Simulation summary

Compound & Theory & Remark & Reaction threshold energy from thermochemistry at 0 K [eV] \\
\hline
dissociative attachment process e + MnI2 → I + MnI⁻ in the gas phase & ωB97M-V//ωB97X-D3(BJ) & not checked against measurements & 1.54 \\
reaction W(CO)3(g) + e⁻ → W(CO)2(g) + CO⁺(g) + 2e⁻ & ωB97M-V//ωB97X-D3(BJ) & not checked against measurements & 16.81 \\
gas-phase ion-pair formation e⁻ + In(OMe)2 → In(OMe)⁺ + OCH3⁻ + e⁻ & CCSD(T)//ωB97X-D3(BJ) & not checked against measurements & 7.97 \\
gas-phase ion-pair formation e⁻ + MoO2Cl(OMe) → MoO2Cl⁻ + OCH3⁺ (rearranged) + e⁻ & ωB97M-V//ωB97X-D3(BJ) & not checked against measurements; a ground state's spin is unsure & 8.65 \\
the gas-phase dissociative ionization e⁻ + SnMe2(OMe) → SnMe2 + OCH3⁺ (rearranged) + 2 e⁻ & r2SCAN-D4//ωB97X-D3(BJ) & not checked against measurements & 9.69 \\
the gas-phase dissociative electron attachment e⁻ + SiH2(vinyl) → SiH(vinyl)⁻ + H & PBE0-D3(BJ)//ωB97X-D3(BJ) & not checked against measurements & 1.78 \\
Pt⁻ formation from gaseous Pt(PF3) by electron attachment with loss of neutral PF3 & B2GP-PLYP-D3(BJ)//ωB97X-D3(BJ) & not checked against measurements; includes a large, rough spin-orbit shift & 1.12 \\
gas-phase dissociative electron attachment e⁻ + CoCp(CO)(NH3) → CoCp(NH3)⁻ (as loosely held pieces) + CO & PBE0-D3(BJ)//ωB97X-D3(BJ) & not checked against measurements; a ground state's spin is unsure; a structure keeps a stray imaginary mode & 1.72 \\